Simulation summary

formula, case, method, remark, result
perovskite SrTiO3 with 3 Hf for Ti in 8 formula units, "one quasi-random cell, stress-free, space group P1, pseudocubic axes a ≤ b ≤ c", r2SCAN+rVV10, not checked against measurements, "length of lattice vector a 3.962 Å; unit-cell dimension b 3.963 Å; lattice constant c 3.983 Å; Vf.u. 62.54 Å³; mean metal–anion–metal bridging angle between octahedra 165.5 deg; largest deviation of α, β or γ from 90° 0.1 deg"
bond scission of adsorbed CH2CHO that gives CH2CO* and H* on ruthenium (0001), -, optB88-vdW//rev-vdW-DF2, not checked against measurements, ΔE_rxn (species adsorbed separately) -0.25 eV